First-principles data

- Zr2Ni3Sn2 [R3m]: r2SCAN imaginary dielectric function ε_2 (interband only) at 3 eV 16, imaginary dielectric function ε_2 (interband only) at 5 eV 11
- tin arsenide [I4mm]: r2SCAN+rVV10 imaginary dielectric function ε_2 (interband only) at 3 eV 19, imaginary dielectric function ε_2 (interband only) at 5 eV 7.9